{"formula": "(111) cubic B1 Fe2 Rh6 surface", "sg": "#225", "case": "film 8.9 angstroms in thickness", "xc": "DFT (PBEsol)", "γ_surf [J/m2]": 2.29}
{"formula": "(100) monoclinic Au2 Ni4 Sn7 surface", "sg": "#12", "case": "film 6.6 angstroms in thickness", "xc": "MACE-MPA-0 (machine-learned potential)", "γ_surf [J/m2]": 0.74}
{"formula": "tetragonal indium phosphate (InPO₄)", "sg": "#82", "case": "(100) surface, film 5.2 angstroms in thickness", "xc": "hybrid DFT (HSE06)", "ionisation energy [eV]": 9.36}
{"formula": "(110) tetragonal Si4 Ta1 W1 surface", "sg": "#123", "case": "film 9.1 angstroms in thickness", "xc": "hybrid DFT (HSE06)", "computed VBM–CBM gap [eV]": 0.00}
{"formula": "(0001) hexagonal Rh3 Ta1 surface", "sg": "#194", "case": "film 11.0 angstroms in thickness", "xc": "optB88-vdW", "work function [eV]": 5.08}
{"formula": "orthorhombic C5 Nb2 Ta3", "sg": "#71", "xc": "BEEF-vdW", "remark": "doubtful: it includes the strain energy of another functional's geometry", "ΔHf [eV/atom]": -0.62}
{"formula": "tetragonal Cr2 N2 Ti1 W1", "sg": "#99", "xc": "PET-OMat-S (machine-learned potential)", "B0 [GPa]": 290}
{"formula": "tetragonal Co1 Ge2 Hf1", "sg": "#129", "xc": "r2SCAN+rVV10", "volume per atom [Å^3/atom]": 15.4}
{"formula": "monoclinic As1 Sb3 Te3", "sg": "#12", "case": "neutral As monovacancy, 42-atom supercell, referenced to the pure elements", "xc": "r2SCAN+D3(BJ)", "formation energy E_f [eV]": 1.68}
{"formula": "α-antimony telluride", "case": "Mn substituting for Sb, site fraction 1/14", "xc": "r2SCAN+rVV10", "unit cell dimension a [Å]": 4.254, "unit-cell edge length c [Å]": 30.86, "average bond length at the dopant site (6 nearest neighbors) [Å]": 2.924, "volume change per atom [%]": -1.681}
{"formula": "monoclinic Ag2 Al1", "sg": "#10", "case": "Li substituting for Ag (next to 10 Ag and 2 Al), site fraction 1/16", "xc": "OFR2", "remark": "doubtful: it includes the strain energy of another functional's geometry", "substitution energy E_sub [eV]": -0.57}
{"formula": "stannite Cu2CdSnS4", "sg": "I-42m", "case": "Cr substituting for Cd, 1 in 4", "xc": "hybrid DFT (HSE06)", "computed largest spacing between adjacent energy levels near the Fermi level [eV]": 1.078, "computed energy gap between occupied and unoccupied states [eV]": 1.078, "net magnetic moment of the simulation cell (spin only) [μ_B]": 4, "largest atomic spin magnetic moment [μ_B]": 3.610, "lab value": "undoped Cu2CdSnS4 (stannite, I-42m): band gap 1.24 eV (300 K, direct, average or recommended value)"}